DFT results

Formula, Symmetry, System, Functional, Remark, Result, measured
HgSe₂, "Pa3̄, No. 205", -, WC, -, density of states within about 0.4 eV of the Fermi energy 0.174 states/eV per atom, -
hcp Ni, P63/mmc, -, r2SCAN meta-GGA, without LO-TO splitting, highest-frequency Γ mode without LO–TO splitting 293 cm⁻¹, -
HfTiO4, P-4m2, -, GW (G0W0@PBE), -, calculated energy band gap 4.00 eV, "HfTiO4 (orthorhombic, Pbcn): optical gap = 3.42 eV (film, annealed, indirect allowed transition, XPS Hf:Ti 0.38:0.62, optical absorption)"
HfSSe, "P3m1, No. 156", (0001)-plane biaxial strain: +1.5%, HSE06 hybrid DFT, -, calculated energy band gap 1.41 eV, -
SbGaSe₂Te, -, "2D slab, in-plane strain: +1%, biaxial", DFT (PBEsol), -, average distance from each atom to its closest neighbor 2.757 Å; vertical height h between the lowest and highest atoms 6.498 Å; smallest first-neighbour distance of antimony 2.917 Å; longest Sb–neighbour distance in the first coordination sphere 2.926 Å, -
BiAlO₃, "R3c, No. 161", in the ScBiO₃ lattice, TPSS, -, calculated energy band gap 2.93 eV, -
MgKCsTe₂, "P4̄m2, No. 115", -, PET-OMAD-S (machine-learned potential), -, bulk modulus K 21 GPa, -
Ba3Cd2As4, C2/m, -1.2% uniaxial strain along [010], DFT (PBE), -, longest Cd–neighbour distance in the first coordination sphere 2.870 Å; average Poisson strain 0.360 %, -
VZr₂HfO₈, "C222, No. 21", -, DFT (PBEsol), -, density ρ 5.660 g/cm^3; average distance from each atom to its closest neighbor 1.987 Å; unit cell dimension a 5.541 Å; lattice parameter b 10.30 Å; c lattice constant 5.548 Å; average nearest-neighbor distance at the 6-coordinate V site 1.948 Å, -
Li2PdPbO4, I-4m2, -, SevenNet-0 (machine-learned potential), -, cell volume per atom 11.4 A^3/atom, -
tetragonal InTe, "I4/mcm, No. 140", sheared by +1.5% between the [100] and [001] axes, optB88-vdW, -, total energy per atom referenced to zero strain 0.323 meV atom⁻¹; shear stress σs 0.202 GPa, -
Li2SbTaO6, R3, -, DFT (PBE), -, cell volume per atom 11.7 A^3/atom, -
Ru2CoNi, P2/m, -, DFT (PBEsol), -, cell volume per atom 12.3 A^3/atom, -
ordered Ge₀.₁₂₅Si₀.₈₇₅C, "P3m1, No. 156", -, GFN1-xTB (tight binding), -, average electron effective mass 0.60 mₑ, -
Ga₂In₆Te₇S, "Amm2, No. 38", at 1 gigapascals, PET-OMat-S (machine-learned potential), -, cell volume per atom 30.3 A^3/atom, -
NbCuNa₂O₄, "P6̄m2, No. 187", -, MACE-MPA-0 (machine-learned potential), -, cell volume per atom 13.8 A^3/atom, -